{"formula": "silicon (Si)", "sg": "#227", "case": "interstitial nitrogen atom at a 90° Shockley partial dislocation, Burgers vector 1/6⟨112⟩, line along ⟨110⟩, glide plane (111), core structure: glide set, with the single-period reconstruction, one defect per 15.4 Å of line", "xc": "HSE06 on r²SCAN geometries", "remark": "the same calculation in r2SCAN missed its lab check", "segregation energy to the dislocation for charge state 0, sign chosen so that positive means attraction [eV]": 2.28, "segregation energy to the dislocation for charge state +1, sign chosen so that positive means attraction [eV]": 1.90, "segregation energy to the dislocation for charge state -1, sign chosen so that positive means attraction [eV]": 2.47}
{"formula": "gallium arsenide (GaAs)", "sg": "#216", "case": "oxygen on the arsenic sublattice at the As-core 90° Shockley partial dislocation, Burgers vector 1/6⟨112⟩, line along ⟨110⟩, glide plane (111), core structure: glide set, with the double-period reconstruction, one defect per 16.0 Å of line", "xc": "HSE06 on r²SCAN geometries", "remark": "the same calculation in r2SCAN missed its lab check in Si; includes the potential of a charged line, which depends on the cell", "binding energy to the dislocation (positive = attractive) for a mid-gap Fermi level, charge state -1 at the core and +1 in the bulk [eV]": 2.02, "segregation energy to the dislocation for charge state -1, sign chosen so that positive means attraction [eV]": 2.58}
{"formula": "GaN", "sg": "P63mc", "case": "Ti on Ga's site at the threading edge (a-type) dislocation, Burgers vector 1/3⟨11-20⟩, line along [0001], glide plane (1-100), core structure: 5/7 ring, one defect per 10.4 Å of line", "xc": "r2SCAN", "remark": "this method missed its lab check in Si; the core shifts or is rebuilt, so it depends on the defects' spacing", "segregation energy to the dislocation for charge state +1, sign chosen so that positive means attraction [eV]": 0.39}
{"formula": "molybdenum (Mo)", "sg": "#229", "case": "substitutional Al on the Mo site at an edge dislocation with a ⟨100⟩ Burgers vector, ⟨100⟩(011) slip system, dislocation line along ⟨011⟩, one defect every 8.9 Å along the dislocation", "xc": "RPBE on PBEsol geometries", "remark": "the same calculation in r2SCAN missed its lab check in other metals", "defect–dislocation binding energy, positive for attraction [eV]": 0.79}
{"formula": "indium phosphide (InP)", "sg": "#216", "case": "silicon on the indium sublattice at the In-core 90° Shockley partial dislocation, Burgers vector 1/6⟨112⟩, line along ⟨110⟩, glide plane (111), core structure: glide set, with the double-period reconstruction, one defect per 16.7 Å of line", "xc": "dielectric-dependent r²SCAN hybrid on r²SCAN geometries", "remark": "the same calculation in r2SCAN missed its lab check in Si; includes the potential of a charged line, which depends on the cell", "segregation energy to the dislocation for charge state +1, sign chosen so that positive means attraction [eV]": 0.71}
{"formula": "nickel (Ni)", "sg": "#225", "case": "Au_Ni at the 1/2⟨110⟩ edge dislocation, dislocation with b = 1/2⟨110⟩ lying along ⟨112⟩ in the (111) slip plane, defect–image distance 8.7 Å along the line", "xc": "r²SCAN on RPBE geometries", "remark": "this method missed its lab check", "defect–dislocation binding energy, positive for attraction [eV]": 0.59}
{"formula": "Co", "sg": "P63/mmc", "case": "Cu on Co's site at the basal ⟨a⟩ edge dislocation, Burgers vector 1/3⟨11-20⟩, line along ⟨1-100⟩, glide plane (0001), one defect per 8.7 Å of line", "xc": "r²SCAN on RPBE geometries", "remark": "this method missed its lab check in other metals; this method wrongly puts fcc cobalt below hcp", "defect–dislocation binding energy, positive for attraction [eV]": -0.04}
{"formula": "Ru", "sg": "P63/mmc", "case": "Sb on Ru's site at the prismatic ⟨a⟩ edge dislocation, Burgers vector 1/3⟨11-20⟩, line along [0001], glide plane (1-100), one defect per 8.5 Å of line", "xc": "r²SCAN on PBEsol geometries", "remark": "this method missed its lab check in other metals", "defect–dislocation binding energy, positive for attraction [eV]": 1.93}
{"formula": "tantalum (Ta)", "sg": "#229", "case": "Ta-site Ru impurity at the screw dislocation (b = 1/2⟨111⟩), dislocation with b = 1/2⟨111⟩ lying along ⟨111⟩, defect–image distance 8.5 Å along the line", "xc": "RPBE on PBEsol geometries", "remark": "the same calculation in r2SCAN missed its lab check; only the best place tried, as it's hardly bound or is repelled", "defect–dislocation binding energy, positive for attraction [eV]": -0.02}
{"formula": "silicon carbide (SiC)", "sg": "#186", "case": "Al substituting for Si at the 90° Si-core basal Shockley partial, 4H polytype, Burgers vector 1/3⟨1-100⟩, line along ⟨11-20⟩, glide plane (0001), core structure: glide set, with the double-period reconstruction, one defect per 12.3 Å of line", "xc": "r2SCAN", "remark": "this method missed its lab check in Si", "segregation energy to the dislocation for charge state -1, sign chosen so that positive means attraction [eV]": 0.57}
{"formula": "germanium (Ge)", "sg": "#227", "case": "interstitial hydrogen atom at a 30° Shockley partial dislocation, Burgers vector 1/6⟨112⟩, line along ⟨110⟩, glide plane (111), core structure: glide set, with its core atoms paired along the line, one defect per 16.1 Å of line", "xc": "r2SCAN", "remark": "this method missed its lab check in Si", "binding energy to the dislocation (positive = attractive) for a mid-gap Fermi level, charge state -1 at the core and +1 in the bulk [eV]": 0.66, "segregation energy to the dislocation for charge state +1, sign chosen so that positive means attraction [eV]": 0.66, "segregation energy to the dislocation for charge state -1, sign chosen so that positive means attraction [eV]": 0.90}
{"formula": "copper (Cu)", "sg": "#225", "case": "interstitial N at the dislocation whose line lies at 60° to its 1/2⟨110⟩ Burgers vector, dislocation with b = 1/2⟨110⟩ lying along ⟨110⟩ in the (111) slip plane, defect–image distance 7.6 Å along the line", "xc": "r²SCAN on PBEsol geometries", "remark": "this method missed its lab check", "defect–dislocation binding energy, positive for attraction [eV]": 0.48}
{"formula": "Ir", "sg": "Fm-3m", "case": "Ru on Ir's site at the 1/2⟨110⟩ 60° dislocation, Burgers vector 1/2⟨110⟩, line along ⟨110⟩, glide plane (111), one defect per 8.1 Å of line", "xc": "RPBE on PBEsol geometries", "remark": "the same calculation in r2SCAN missed its lab check in other metals", "defect–dislocation binding energy, positive for attraction [eV]": 0.07}
{"formula": "tungsten (W)", "sg": "#229", "case": "Mn_W at the 1/2⟨111⟩ edge dislocation, dislocation with b = 1/2⟨111⟩ lying along ⟨112⟩ in the (110) slip plane, defect–image distance 7.7 Å along the line", "xc": "PBEsol", "remark": "the same calculation in r2SCAN missed its lab check", "defect–dislocation binding energy, positive for attraction [eV]": 1.37}
{"formula": "Nb", "sg": "Im-3m", "case": "Ag on Nb's site at the 1/2⟨111⟩ edge dislocation, Burgers vector 1/2⟨111⟩, line along ⟨112⟩, glide plane (110), one defect per 8.0 Å of line", "xc": "RPBE on PBEsol geometries", "remark": "the same calculation in r2SCAN missed its lab check in other metals", "defect–dislocation binding energy, positive for attraction [eV]": 0.05}
{"formula": "aluminum nitride (AlN)", "sg": "#186", "case": "Fe substituting for Al at a c-type threading screw dislocation (TSD), screw dislocation, b = [0001], line parallel to b, lowest-energy core configuration found, 1 defect per 10.0 Å of dislocation length", "xc": "HSE06 on r²SCAN geometries", "remark": "the same calculation in r2SCAN missed its lab check in Si", "segregation energy to the dislocation with E_F at VBM + 1.8 eV, sign chosen so that positive means attraction [eV]": 1.33, "segregation energy to the dislocation with E_F at VBM + 3.94 eV, sign chosen so that positive means attraction [eV]": 1.89}